Q: What does rev-vdW-DF2 on r2SCAN+rVV10 geometries give for the reaction Sr-O + H2 → Sr-H + H-O of one molecule with one Sr-O bond in SrTiO3 in non-crystalline form (at a representative 2.59 Å Sr–O bond, with the attacked Sr coordinated by 7 O, and the leaving O by 1 Ti and 3 Sr at 89°, 97° and 110° to that bond) (remark: the same calculation in r2SCAN+rVV10 missed its lab check on reaction energies; a learned potential made the glass; other bonds change too; the search is unsure in glasses with a metal; reducing the cations instead may be far more favourable; the attacked bond doesn't fully break)?
A: The E(product) − E(empty glass) − E(free molecule) is 1.27 eV.

Q: What does rev-vdW-DF2 on r2SCAN+rVV10 geometries give for the reaction S-S + H2O → S-OH + H-S of one molecule with one S-S bond in GeS2 in non-crystalline form (scissile homonuclear S–S bond of 2.06 Å, picked for low TS energy, attacked S bound to 1 S and 1 Ge, leaving S bound to 1 S and 1 Ge at an angle of 106° to the bond) (remark: the same calculation in r2SCAN+rVV10 missed its lab check on reaction energies; a learned potential made the glass)?
A: The E(product) − E(empty glass) − E(free molecule) is 0.80 eV.

Task: estimate the r2SCAN+rVV10//rev-vdW-DF2 result for the reaction BC* → B* + C* on Al/Co-terminated CoAl(110) (remark: not checked against measurements; the slab's lower magnetic state isn't used).
Answer: reaction energy with each species adsorbed separately -0.92 eV

Q: What does rev-vdW-DF2 give for the reaction Al(N(CH3)2)2(iPr-amd)* → Al(N(CH3)2)(iPr-amd)* + N(CH3)2* on Al-terminated NiAl(100) (iPr-amd: N,N'-diisopropylacetamidinate) (remark: this method puts whole depositions too far uphill)?
A: The reaction energy with each species adsorbed separately is -0.57 eV.

Task: estimate the r2SCAN+rVV10//rev-vdW-DF2 result for the reaction Mo(NH3)Cp2* → Mo(NH2)Cp2* + H* on Mo/N-terminated β-Mo2N(001) (remark: this method puts whole depositions too far uphill; an adsorbate's ring lies on the surface, and has nearly left its metal).
Answer: reaction energy with each species adsorbed separately -0.65 eV

Task: estimate the rev-vdW-DF2 result for the reaction AlH(N(CH3)3)* → Al(N(CH3)3)* + H* at aluminum-terminated Ni2Al3(10-11) (remark: this method puts whole depositions too far uphill).
Answer: reaction energy with each species adsorbed separately -0.28 eV

Q: What does RPBE//rev-vdW-DF2 give for Ir(100): cyclo[C(CH3)CH(O)CHCCH]* → cyclo[C(CH3)CCCHCH(O)]* + H* (remark: not checked against measurements)?
A: The reaction energy with each species adsorbed separately is -0.05 eV.

Q: What does ωB97M-V//r2SCAN+rVV10 give for the etch step (*O)(*Si)(*SiF)SiF + F(g) → (*O)(*Si)SiF2 + *SiF• (F• breaking the Si-Si dimer bond; O inserted in one of its back bonds) on Si(100)-(2×1) surface with every surface dimer terminated by one F per atom (surface unit cell of 1.18 nm²) (remark: not checked against measurements)?
A: The energy of reaction, separated reactants to product is -4.28 eV.

Q: What does RPBE//rev-vdW-DF2 give for the reaction HCO* → CH* + O* on Hf/N-terminated HfN(100) (remark: not checked against measurements)?
A: The reaction energy with each species adsorbed separately is -0.04 eV.

Q: What does rev-vdW-DF2 give for the elementary step CH3CH2CH2CH2* → CH3CH2CH2CH* + H* on the Si-terminated (210) surface of HfSi (cell with b < c < a) (remark: not checked against measurements)?
A: The reaction energy with each species adsorbed separately is -0.33 eV.

Task: estimate the ωB97M-V//r2SCAN+rVV10 with a CCSD(T) cluster correction result for the etch step (*N)2(*NH)Si(NH2) + HCl(g) + H2O(g) → (*N)2(*NH)SiCl + H2O(g) + NH3(g) (HCl replacing NH2, with H2O as the proton's relay) on beta-Si3N4 (0001) surface bearing 6.0 NH2 and 6.0 NH per nm² (surface unit cell of 1.50 nm²) (remark: not checked against measurements).
Answer: overall reaction energy, separated reactants to separated products -0.42 eV, ΔE from separated reactants to adsorbed products, prior to desorption -1.12 eV and ΔE_des for both gaseous products 0.70 eV

Q: What does rev-vdW-DF2 give for H2(ads) → 2 H(ads) on Ru(0001) covered with 6.9 CH3 nm⁻² (1.02 nm² surface supercell) (remark: not checked against measurements)?
A: The reaction energy with each species adsorbed separately is -0.35 eV.

Task: estimate the RPBE//rev-vdW-DF2 result for Si3H8* → SiH3SiHSiH3* + H* on the Si-terminated tetragonal MoSi2(112) surface with 4.0 N(CH3)2/nm² preadsorbed (1.24 nm² surface supercell) (remark: not checked against measurements).
Answer: reaction energy with each species adsorbed separately 1.03 eV

Task: estimate the rev-vdW-DF2//r2SCAN+rVV10 result for the reaction O-Zr(NMe2)3* + OH → O-Zr(NMe2)2(NMeCH2)* + H2O (hydrogen abstraction by a radical; following O-H* + Zr(NMe2)4 → O-Zr(NMe2)3* + HNMe2; the grafted Zr is bonded to one O and one OH of the surface) on α-cristobalite SiO2(101) with 4.9 single silanols per nm² (1.63 nm² cell) (remark: not checked against measurements; the starting surface has a lower form).
Answer: reaction energy ΔE, separated reactants → separated products -1.55 eV, energy of the adsorbed products relative to the separated reactants, before desorption -1.75 eV and desorption energy of the gaseous product 0.19 eV

Q: What does r2SCAN+rVV10//rev-vdW-DF2 give for the reaction SiH4* + F* → SiH3* + HF* on Si-terminated ZrSi2(021) (axes c < a < b) (remark: not checked against measurements)?
A: The reaction energy with each species adsorbed separately is 0.23 eV.

Task: estimate the optB88-vdW//rev-vdW-DF2 result for the reaction Si3H8* + F* → SiH3SiH2SiH2* + HF* on the Si/Ti-terminated Ti5Si3(0001) surface (remark: not checked against measurements; the program warned about an electronic state; an adsorbate has partly split).
Answer: reaction energy with each species adsorbed separately 1.73 eV